the aqueous conversion of [CeCl2(H2O)7]⁺ (capped square antiprismatic, doublet) to [CeCl2(H2O)6]⁺ (square antiprismatic, doublet), balanced by liquid water
functional: LC-ωPBE-D3(BJ)/SMD//B3LYP-D4 with no outer waters
remark: not checked against measurements
ΔG° at 25 °C: -4.3 kJ/mol

gas-phase reaction SnCl3(OH) → SnCl2(OH) + Cl
functional: r2SCAN-D4//PBE0-D3(BJ)
bond dissociation enthalpy (BDE) at 298 K: 343.5 kJ/mol

[1-100] symmetric tilt grain boundary with (11-26) boundary plane in hcp Re
functional: PBEsol
remark: not checked against measurements
separation work: 5.92 J m⁻²

an isolated pair of neutral He and Au atoms, lowest electronic state found, positive if the Au end is positive
functional: scalar-relativistic r2SCAN
dipole moment with the atoms 1.4 Å apart: -2.02 D
dipole moment with the atoms 1.5 Å apart: -1.90 D
dipole moment with the atoms 1.6 Å apart: -1.76 D
dipole moment with the atoms 1.8 Å apart: -1.43 D
dipole moment with the atoms 2 Å apart: -1.09 D
dipole moment with the atoms 2.2 Å apart: -0.78 D